DFT results

Q: What does r2SCAN+rVV10 give for SbBAs2 [P-3m1]?
A: The lowest q = 0 optical phonon frequency ν$_{opt}$ (minus sign if imaginary) is -28.70 cm⁻¹.

Task: estimate the PBE result for ScCu$_{2}$AlO$_{4}$ [P$\bar{3}$m1].
Answer: lowest q = 0 optical phonon frequency ν$_{opt}$ (minus sign if imaginary) 56.80 cm⁻¹, direction-averaged optical dielectric constant 5.714, static refractive index n(0) averaged over directions 2.390 and refractive index difference n$_{e}$ − n$_{o}$ -0.221

Task: estimate the LDA result for ordered W$_{0.5}$Mo$_{0.5}$Se$_{2}$ [P$\bar{6}$m2] (+3% biaxial strain parallel to (0001)).
Answer: lowest q = 0 optical phonon frequency ν$_{opt}$ (minus sign if imaginary) 25.55 cm⁻¹

Task: estimate the SevenNet-l3i5 (machine-learned potential) result for Sn$_{2}$CGe [Cm].
Answer: lowest q = 0 optical phonon frequency ν$_{opt}$ (minus sign if imaginary) 48.18 cm⁻¹